DFT results

DFT (r2SCAN) run on ordered Sr0.25Ca0.75O (space group R-3m, #166) finished: mass density = 3.87 g/cm³, energy above the lowest-energy combination of other phases = 21 meV atom⁻¹, energy of cohesion = 5.56 eV atom⁻¹
DFT (r2SCAN) run on Ge1 La18 Mn8 Sb36 (space group C2, #5) finished: mass density = 6.55 g/cm³, energy above the lowest-energy combination of other phases = 34 meV atom⁻¹, energy of cohesion = 3.96 eV atom⁻¹, electronic DOS g(EF) = 0.14 per eV per atom
DFT (r2SCAN) run on Al3 Os2 (space group I4/mmm, #139) finished: mass density = 11.21 g/cm³, energy above the lowest-energy combination of other phases = 12 meV atom⁻¹, energy of cohesion = 5.96 eV atom⁻¹, electronic DOS g(EF) = 0.29 per eV per atom
r2SCAN+U run on Cu1 Gd3 O6 (space group P-1, #2) finished: mass density = 7.84 g/cm³, energy above the lowest-energy combination of other phases = 27 meV atom⁻¹
DFT (r2SCAN) run on ordered CuAlTe1.5S0.5 (space group C2, #5) finished: mass density = 4.98 g/cm³, energy above the lowest-energy combination of other phases = 34 meV atom⁻¹, energy of cohesion = 3.62 eV atom⁻¹
DFT (r2SCAN) run on CuC32N8F16 (space group P-1) finished: mass density = 2.01 g/cm³, energy above the lowest-energy combination of other phases = 268 meV atom⁻¹, energy of cohesion = 5.71 eV atom⁻¹
DFT (r2SCAN) run on Al1 Ge1 Th4 (space group I422, #97) finished: mass density = 10.12 g/cm³, energy above the lowest-energy combination of other phases = 8 meV atom⁻¹, energy of cohesion = 5.64 eV atom⁻¹, electronic DOS g(EF) = 0.90 per eV per atom
DFT (r2SCAN) run on Lu3Ge4 (space group Cmcm) finished: mass density = 9.37 g/cm³, energy above the lowest-energy combination of other phases = -13 meV atom⁻¹, energy of cohesion = 4.84 eV atom⁻¹, electronic DOS g(EF) = 0.25 per eV per atom
DFT (r2SCAN) run on Nb2 O12 Y5 (space group C2/m, #12) finished: mass density = 5.35 g/cm³, energy above the lowest-energy combination of other phases = 17 meV atom⁻¹, energy of cohesion = 7.14 eV atom⁻¹
r2SCAN+rVV10 run on Nb1 O8 Rb3 (space group I-42m, #121) finished: mass density = 4.07 g/cm³, energy above the lowest-energy combination of other phases = 73 meV atom⁻¹, energy of cohesion = 4.25 eV atom⁻¹
DFT (r2SCAN) run on Ag8 Al8 Cd15 Ir1 O32 (space group I-4, #82) finished: mass density = 6.40 g/cm³, energy above the lowest-energy combination of other phases = 148 meV atom⁻¹, energy of cohesion = 4.15 eV atom⁻¹, electronic DOS g(EF) = 0.04 per eV per atom
DFT (r2SCAN) run on I7 W3 (space group C2/c, #15) finished: mass density = 6.16 g/cm³, energy above the lowest-energy combination of other phases = -9 meV atom⁻¹, energy of cohesion = 3.52 eV atom⁻¹
r2SCAN+rVV10 run on Pt1 Se32 Te7 (space group P1, #1) finished: mass density = 4.91 g/cm³, energy above the lowest-energy combination of other phases = 120 meV atom⁻¹, energy of cohesion = 2.66 eV atom⁻¹
DFT (r2SCAN) run on 1:2 ordered perovskite Ba3CaNb2O9 finished: mass density = 5.87 g/cm³, energy above the lowest-energy combination of other phases = -58 meV atom⁻¹, energy of cohesion = 6.34 eV atom⁻¹
DFT (r2SCAN) run on Pd2 Ta5 (space group I4/mmm, #139) finished: mass density = 15.43 g/cm³, energy above the lowest-energy combination of other phases = 150 meV atom⁻¹, energy of cohesion = 6.93 eV atom⁻¹, electronic DOS g(EF) = 1.16 per eV per atom
r2SCAN+rVV10 run on ordered As2Te1.5S1.5 (space group Pmc2_1, #26) finished: mass density = 5.08 g/cm³, energy above the lowest-energy combination of other phases = 99 meV atom⁻¹, energy of cohesion = 2.90 eV atom⁻¹, electronic DOS g(EF) = 0.04 per eV per atom